Cu adatom (single) on Cu(111), top layer Cu_3Zn in composition | r²SCAN+rVV10 (remark: this method missed its lab check on metal adatoms; the added element's arrangement is assumed) | Ead, free-atom reference (negative for exothermic adsorption) -3.115 eV
a single Mo adatom on Ag(100) | RPBE (remark: the same calculation in r2SCAN+rVV10 missed its lab check on metal adatoms) | Ead, free-atom reference (negative for exothermic adsorption) -1.642 eV
isolated Rh adatom on graphene | r²SCAN+rVV10 (remark: this method missed its lab check on metal adatoms) | Ead, free-atom reference (negative for exothermic adsorption) -1.402 eV
a single Ru adatom on TiN(111), with a full layer of F in the places of the next N | r²SCAN+rVV10 (remark: this method missed its lab check on metal adatoms; an idealized termination) | Ead, free-atom reference (negative for exothermic adsorption) -2.599 eV
isolated copper adatom on the (111) surface of iridium subjected to 1.5% tensile biaxial strain | r²SCAN+rVV10 (remark: this method missed its lab check on metal adatoms; the program warned about an electronic state) | Ead, free-atom reference (negative for exothermic adsorption) -3.701 eV
isolated Ru adatom on W(110) with 25% Zr in the top layer | DFT-PBEsol (remark: the same calculation in r2SCAN+rVV10 missed its lab check on metal adatoms; the added element's arrangement is assumed) | Ead, free-atom reference (negative for exothermic adsorption) -7.619 eV
a single Mo adatom on Si(111), with one F on each top Si atom | DFT-PBEsol (remark: the same calculation in r2SCAN+rVV10 missed its lab check on metal adatoms; the adatom is metastable, as it's lower once it enters or rearranges the surface; functionals disagree on its spin; an idealized termination) | Ead, free-atom reference (negative for exothermic adsorption) -3.475 eV
single Mo adatom on a 1-ML pseudomorphic Co overlayer on Rh(111) | RPBE (remark: the same calculation in r2SCAN+rVV10 missed its lab check on metal adatoms; the adatom is metastable, as it's lower once it enters or rearranges the surface; it's partly embedded in the top layer; the added element's arrangement is assumed) | Ead, free-atom reference (negative for exothermic adsorption) -4.311 eV